{"compound": "ScLaSb", "space_group": "I4/mmm, #139", "system": "Sb_Sc×, 30-atom supercell, referenced to the pure elements", "method": "GGA-PBEsol", "defect formation energy [eV]": -0.31}
{"compound": "Ta6O", "space_group": "C2/m, #12", "system": "N_i×, 28-site supercell, μ_Ta at the Ta-rich limit", "method": "SevenNet-0 (machine-learned potential)", "defect formation energy [eV]": -2.72}
{"compound": "Al3P2As", "space_group": "Pmn2_1, #31", "system": "(100) face, 9.9 Å thick layer", "method": "RPBE", "calculated smallest direct gap [eV]": 1.180}
{"compound": "Mg3H4O5", "space_group": "P-3m1, #164", "system": "V_H× (site 1 of 2), 48 atoms/cell", "method": "rev-vdW-DF2", "net spin moment of the cell [μB]": 1.001, "largest spin moment on one atom [μB]": 0.493}